DFT results

We ran MACE-MPA-0 (machine-learned potential) on NiCu [Cmmm] and found that its volume is 11 Å³/atom. When Ba3SiO [Pm-3m] is calculated with SevenNet-l3i5 (machine-learned potential), the volume is 32 Å³/atom. When YIn4N5 [I4/mmm] is calculated with AM05, the volume is 13 Å³/atom. When Sr2RuTaO6 [P4/mmm] is calculated with AM05, the volume is 13 Å³/atom. We ran PBEsol on BiSb (bismuth antimonide) [R3m] (+3% uniaxial strain along [0001]) and found that its volume is 34 Å³/atom. We ran PBE on ordered In0.5Ga1.5O3 [R3] and found that its volume is 11 Å³/atom. When PtWSe4 [P2/m] is calculated with rev-vdW-DF2, the volume is 22 Å³/atom. When InBN2 [P3m1] is calculated with PBE, the volume is 11 Å³/atom. We ran PBEsol on NbMo3 [P-1] and found that its volume is 16 Å³/atom. We ran PET-OMat-S (machine-learned potential) on GaB2N2As [P3m1] (at 5 GPa) and found that its volume is 10 Å³/atom. We ran PBEsol on Pb2TiTaO6 [P4/mmm] (-0.5% uniaxial strain along [100]) and found that its volume is 13 Å³/atom. We ran EAM (force field) on FeAu7 [Im-3m] and found that its volume is 16 Å³/atom.